First-principles data

* low-density non-crystalline InGaZnO₄ (mass density 5.53 g/cm³), Zn atom (bonded to 4 O; to 6 O without the defect; 3.52 Å from the defect) at an O vacancy holding one H (charge -1; as H on metal; the missing O was bonded to 2 In and 1 Ga; nearest metals Ga at 2.0 Å, In at 2.6 Å, In at 2.9 Å, Ga at 2.9 Å and Zn at 3.3 Å): HSE06 on r²SCAN geometries (remark: such values missed their lab check; a learned potential made the glass; metals trap two of the electrons, and in HSE06 such forms are almost never as stable as charge +1) C_Q(⁶⁷Zn) 29.0 MHz